First-principles data

According to r2SCAN+rVV10, H2O2 adsorbed on Si(111)-(1×1)-Cl with monolayer Cl termination of the top Si atoms (molecular adsorption, coverage 0.87 nm⁻²) (remark: at best metastable, as a reacted form is lower in r2SCAN+rVV10) has a deformation energy of the substrate of 0.00 eV, an adsorbate deformation energy of 0.00 eV, an interaction energy between the deformed adsorbate and the deformed surface of -0.21 eV, an E_ads,nl (nonlocal dispersion part of the adsorption energy) of -0.09 eV, a change in zero-point energy upon adsorption of 0.02 eV and a maximum adsorbate vibrational wavenumber (harmonic approximation) of 3750 cm^-1. According to r2SCAN+rVV10, OH adsorbed on (2×2)-reconstructed GaAs(100) ending in As-S pairs (molecular adsorption, coverage 0.78 nm⁻²) (remark: a self-trapped state could be lower; the gap nearly closes, so it's sensitive to the cell and method; a bond of the surface opens) has a deformation energy of the substrate of 1.25 eV, an adsorbate deformation energy of 0.01 eV, an interaction energy between the deformed adsorbate and the deformed surface of -3.40 eV, an E_ads,nl (nonlocal dispersion part of the adsorption energy) of -0.10 eV, a change in zero-point energy upon adsorption of 0.13 eV and a maximum adsorbate vibrational wavenumber (harmonic approximation) of 3788 cm^-1. According to r2SCAN+rVV10, octafluorocyclobutane adsorbed on amorphous HfO2 with 6.7 F per nm² (molecular adsorption, coverage 0.84 nm⁻²) (remark: one small patch, and a learned potential made the glass; the surface is metastable, as it has a lower form) has a deformation energy of the substrate of 0.03 eV, an adsorbate deformation energy of 0.04 eV, an interaction energy between the deformed adsorbate and the deformed surface of -0.79 eV and an E_ads,nl (nonlocal dispersion part of the adsorption energy) of -0.44 eV. At the r2SCAN+rVV10 level, NO adsorbed on Ge(100)-(2×1), with one H on each dimer atom (coverage 0.78 per nm², intact) (remark: at best metastable, as a reacted form is lower in r2SCAN+rVV10) shows a deformation energy of the substrate of 0.00 eV, an adsorbate deformation energy of 0.00 eV, an interaction energy between the deformed adsorbate and the deformed surface of -0.23 eV, an E_ads,nl (nonlocal dispersion part of the adsorption energy) of -0.13 eV, a change in zero-point energy upon adsorption of 0.02 eV and a maximum adsorbate vibrational wavenumber (harmonic approximation) of 1854 cm^-1. According to r2SCAN+rVV10, clean NiO(100) with adsorbed NH2 (molecular adsorption, coverage 0.73 nm⁻²) (remark: no Hubbard U) has a deformation energy of the substrate of 0.23 eV, an adsorbate deformation energy of 0.04 eV, an interaction energy between the deformed adsorbate and the deformed surface of -1.69 eV, an E_ads,nl (nonlocal dispersion part of the adsorption energy) of -0.13 eV, a change in zero-point energy upon adsorption of 0.14 eV and a maximum adsorbate vibrational wavenumber (harmonic approximation) of 3570 cm^-1. According to r2SCAN+rVV10, ZnEt2 adsorbed on fluorinated α-Al2O3(0001), with 5.1 terminal F and 5.1 bridging F per nm² (molecular adsorption, coverage 0.73 nm⁻²) (remark: at best metastable, as a reacted form is lower in r2SCAN+rVV10; a bond of the surface opens) has a deformation energy of the substrate of 2.02 eV, an adsorbate deformation energy of 1.74 eV, an interaction energy between the deformed adsorbate and the deformed surface of -4.58 eV and an E_ads,nl (nonlocal dispersion part of the adsorption energy) of -0.45 eV. At the r2SCAN+rVV10 level, BCl3 adsorbed on low-cristobalite SiO2(101) with a surface OCH3 density of 4.9 nm⁻² (molecular adsorption, coverage 0.61 nm⁻²) (remark: distant slab atoms move, so it may depend on the cell's size; at best metastable, as a reacted form is lower in r2SCAN+rVV10) shows a deformation energy of the substrate of 0.54 eV, an adsorbate deformation energy of 1.17 eV, an interaction energy between the deformed adsorbate and the deformed surface of -2.33 eV, an E_ads,nl (nonlocal dispersion part of the adsorption energy) of -0.37 eV, a change in zero-point energy upon adsorption of 0.03 eV and a maximum adsorbate vibrational wavenumber (harmonic approximation) of 865 cm^-1.